Simulation summary

r²SCAN gives orthorhombic PdAs₂ (space group Pnnm, no. 58) a net magnetic moment of 0.0 μB per atom.
PBE predicts that tetragonal Ti₂SiO₆ (space group I4/mmm, no. 139) has a density of 4.53 g/cm³, an energy above competing phases of 666 meV/atom and a cohesive energy of 6.06 eV/atom.
r²SCAN predicts that cubic K₂TiBr₆ (space group Fm3̄m, no. 225) has a formation energy of -1.7 eV per atom. As measured, K2TiBr6 (phase not stated) has a formation enthalpy of -1493 kJ/mol.
r²SCAN gives Cs2TlScF6 (space group I4/m) a volume of 21 Å³ per atom.